First-principles data

[PBE0-D4//rev-vdW-DF2] sublimation 1/2 Zn2(C10H12NO)2(Et)2(s) → ZnC12H17NO(g) (C10H12NO has SMILES CC(C)N=c1cccccc1[O-]), molecular crystal, space group P-1, 1 formula unit per primitive cell (remark: the same calculation in rev-vdW-DF2 missed its lab check on differences between like compounds): sublimation energy at 0 K without ZPE = 114.6 kJ/mol, sublimation enthalpy at 298 K, estimated as the static lattice energy magnitude minus 2RT = 109.6 kJ/mol
[LAK on r²SCAN geometries] am-InGaZnO₄, In atom (bonded to 6 O; 3.66 Å from the defect) at an O vacancy holding one H (charge -1; as H on metal; the missing O was bonded to 2 Ga and 1 Zn; nearest metals Ga at 1.9 Å, Zn at 2.1 Å, Ga at 2.7 Å, Ga at 3.1 Å and Zn at 3.4 Å) (remark: such values missed their lab check, which had only other elements; a learned potential made the glass; it may ionize in a larger cell; metals trap two of the electrons, and in HSE06 such forms are almost never as stable as charge +1; the sign means little, as η is near 1): ¹¹⁵In quadrupolar coupling constant C_Q = -163 MHz
[PBEsol on HSE06 geometries] α-quartz SiO₂, nearest-neighbor N_O–N_O pair, charge -1, spin 1/2, about C1 symmetry, nucleus: N with 2 Si at 1.63 to 1.64 Å, part of the defect, 2.68 Å from the atom with the most spin (remark: HSE06, which gave the structure, may spread the hole too far): ¹⁴N isotropic hyperfine coupling constant = 6.32 MHz, ¹⁴N anisotropic hyperfine constant b (A∥ = a + 2b) = 18.1 MHz, ¹⁴N NQCC = -2.43 MHz, integrated spin magnetization in the atom's Voronoi volume = 0.383 electrons
[LAK on r²SCAN geometries] amorphous In-Ga oxide (In:Ga = 1:5), In atom (bonded to 6 O; 3.97 Å from the defect) at an O vacancy holding one H (charge +1; as H on metal; the missing O was bonded to 3 Ga; nearest metals Ga at 1.9 Å, Ga at 2.1 Å, Ga at 2.3 Å, In at 3.0 Å and Ga at 3.4 Å) (remark: such values missed their lab check, which had only other elements; a learned potential made the glass): ¹¹⁵In quadrupolar coupling constant C_Q = -200 MHz
[harmonic transition-state theory on rev-vdW-DF2] NH₂* → NH* + H* over Ru(0001) with a NH precoverage of 5.9 per nm², 1.02 nm² cell (remark: this method missed its lab check on clean surfaces' barriers; the layer rearranges into a lower form than its reference; counts from the reactant's rearranged layer): log10(kf/s⁻¹) at 200 °C = 4.8, log10(kf/s⁻¹) at 300 °C = 6.3, log10(kf/s⁻¹) at 400 °C = 7.3
[DFT (LDA)] O-deficient, Ni-doped monoclinic HfO₂ (P21/c), 6.25% of cation sites holding Ni and 3.12% of O sites empty for charge neutrality, stress-free, one quasi-random Hf30Ni2O62 cell (remark: not checked against measurements; the gap is narrow, which makes responses unsure): tr(ε∞)/3 = 5.23
[ωB97M-V//r²SCAN+rVV10] hydroxylated monoclinic ZrO₂(1̄11) with 4.5 bridging OH per nm² and atomic H adsorbed, coverage 0.75 per nm² (remark: not checked against measurements; a bond of the surface opens): adsorbate binding energy Eb (more negative = stronger binding) = -0.93 eV, adsorption energy referenced to half a gas-phase H₂ molecule = 1.42 eV
[harmonic transition-state theory on RPBE//rev-vdW-DF2] the reaction PH2* → PH* + H* on Ir(111): log10(kf/s⁻¹) at 200 °C = 10.2, log10(kf/s⁻¹) at 300 °C = 10.7, log10(kf/s⁻¹) at 400 °C = 11.0, 300 °C reverse rate constant per site at unit coverages, log10(k/s⁻¹) = 5.5
[DFT-HSE06] zinc-blende BN, nearest-neighbor V_B–V_N pair, charge -1, spin 1/2, about Cs symmetry: total net spin on boron atoms = -0.01 electrons, total net spin on nitrogen atoms = 1.01 electrons
[detailed balance with unit sticking on RPBE//rev-vdW-DF2] CO adsorbed on the Mo (111) facet (remark: the same calculation in rev-vdW-DF2 missed its lab check on binding energies): desorption rate constant at 200 °C, log10(k/s⁻¹) = 1.5, desorption rate constant at 300 °C, log10(k/s⁻¹) = 4.0, desorption rate constant at 400 °C, log10(k/s⁻¹) = 5.8
[HSE06 (partly with r²SCAN force constants) + T-matrix and Boltzmann transport] beta-Si3N4 (space group P63/m), Pt on Si's site, charge -4, Pt relaxed off the site, no free-carrier scattering, 1e20 defects/cm³ (remark: the same calculation in r2SCAN missed its lab check on dopants that give free carriers; this method makes the pure crystal's conductivity far too high): mean inverse phonon lifetime at 2 THz from the defect mass difference alone = 7.8 ns⁻¹, mean inverse phonon lifetime at 3 THz from the defect mass difference alone = 110 ns⁻¹, mean inverse phonon lifetime at 4 THz from the defect mass difference alone = 440 ns⁻¹, mean inverse phonon lifetime at 6 THz from the defect mass difference alone = 140 ns⁻¹, mean inverse phonon lifetime at 8 THz from the defect mass difference alone = 82 ns⁻¹, mean inverse phonon lifetime at 12 THz from the defect mass difference alone = 72 ns⁻¹
[r²SCAN+rVV10] carbon-doped oxide (SiCOH) with one CH3 for every three Si (amorphous Si₃₀C₁₀O₅₅H₃₀ model), one Kr atom, at one cell's lowest site, centred 2.65 Å from the nearest atom of the undisturbed glass, closest contact Kr to H 2.87 Å, at rest (remark: the glass is a bond-switching model): harmonic vibrational frequency of the guest's highest mode with the glass atoms frozen = 50 cm^-1, harmonic vibrational frequency of the guest's 2nd highest mode with the glass atoms frozen = 40 cm^-1, 3rd highest harmonic vibrational wavenumber of the guest in the rigid glass = 30 cm^-1
[DFT-r2SCAN] monoclinic HfO2 (space group P21/c), Si on Hf's site, net spin 1 μB at charge +1 and 0 μB at charge 0 (remark: such energies were too low in their lab check): vertical emission energy for radiative electron capture at charge state +1 = 3.20 eV
[r²SCAN+rVV10] AlN(101̄0) (clean surface), etch step *NH + HBr(g) → Br (on 1 Al) + *NH-H (HBr splitting its H-Br bond; once the site has reacted with 1 HBr), 0.93 nm² cell (remark: not checked against measurements): energy change on adsorption of the intact reactant (negative if bound) = -0.71 eV, ΔE (separated reactants → product) = -2.31 eV
[transition-state theory on r²SCAN+rVV10] Cu₂O(100) with 5.6 bridging OH/nm² (model of native copper oxide), H2O adsorbed on a full inhibitor layer of aniline (bound by aniline + OH* → C6H6N* + H2O; 4.2 per nm²), 1.43 nm² cell, gas at 10 Pa (remark: this method missed its lab check on layers' densities and losses): log10 θeq of the intact molecule at 250 °C, neglecting reactions = -7.9
[CCSD(T)//ωB97X-D3(BJ)] gas-phase dissociative ionization e⁻ + GaHMe → GaMe + H⁺ + 2 e⁻ (remark: not checked against measurements): reaction threshold energy from thermochemistry at 0 K = 15.16 eV